{"compound": "HfZrB", "space_group": "P2/m, monoclinic", "system": "(1,1) superlattice", "method": "r2SCAN meta-GGA", "formation energy [eV/atom]": -0.5}
{"compound": "Sr2CeZrN4", "space_group": "P2/m", "system": "1 + 1 superlattice", "method": "HSE06 hybrid DFT", "formation energy [eV/atom]": -1.4}